DFT results

GaB3As3Sb (space group P3m1) by HSE06 → electron effective mass 0.28 electron masses
YCuZn4 (space group R3m) by PBEsol (remark: without LO-TO splitting) → highest zone-center phonon 262 cm⁻¹
Na6OTe2 (space group P-3m1, no. 164) by r2SCAN (remark: doubtful) → hole mass (harmonic mean over directions) 1.069 m_e
SrPbSO6 (space group P312, no. 149) by PBEsol (remark: without LO-TO splitting) → highest zone-center phonon 700 cm⁻¹
TbY2AuZn2 (space group P-3m1) by PBEsol → volume 22.1 Å³ per atom
Ga3AlN3As (space group P3m1, no. 156), applied [1-100]–[11-20] shear of +3.6% by r2SCAN → density of states within about 0.2 eV of the Fermi level 0.098 states/eV per atom, shear stress 2.644 GPa
W3Fe5 (space group P4/mmm, no. 123), P = 4.5 GPa by HSE06 → lowest optical phonon at the zone centre (negative if imaginary) 65.92 cm⁻¹
CuSCO3F3 (space group R-3, no. 148) by rVV10 → volume 12.7 Å³ per atom
Cs2TlVSe4 (space group I-42m), -0.75% uniaxial strain along [110] by r2SCAN → volume 36.0 Å³ per atom
Na2MnSnCl6 (space group R3, no. 146) by HSE06 → magnetic moment 0.50 μB per atom
LaRh2Ge2 (space group I4/mmm, no. 139) by PBEsol → volume 18.2 Å³ per atom
RbNaCu2Se2 (space group P-3m1, no. 164) by PBEsol (remark: doubtful: the gap is so narrow that the bands may be crossed or inverted) → theoretical band gap 0.10 eV
Y3PdHg2 (space group P-3m1) by PBEsol → formation energy -0.68 eV per atom
MgHg3S4 (space group P-43m, no. 215) by r2SCAN → elastic constant C44 23.81 GPa, Poisson's ratio (Hill average) 0.377, longitudinal speed of sound in a polycrystal 3.587 km/s, transverse speed of sound in a polycrystal 1.596 km/s, elastic Debye temperature 182.9 K
Na2HgSiSSe3 (space group Cm) by WC (remark: doubtful: it includes the strain energy of another functional's geometry) → formation energy -0.67 eV per atom
CsK2Au3Br6 (space group C2/m, no. 12) by HSE06 → electron effective mass 0.54 electron masses